Calculated properties

[r2SCAN+rVV10] fluorinated (-111) face of monoclinic-phase HfO₂ carrying 18.3 fluorine atoms per square nanometer, surface F atom (bonded to 2 Hf; 0.2 Å below the adsorbate-free surface's top heavy atom) beside intact adsorbed ZrCp(NMe2)3, surface concentration Γ = 0.76 nm⁻² (remark: the surface is metastable, as it has a lower form; partly dissociated, with a bond stretched by over 18%; a bond of the surface opens): minimum F–Hf bond length = 2.12 Å, longest F–Hf bond length = 2.23 Å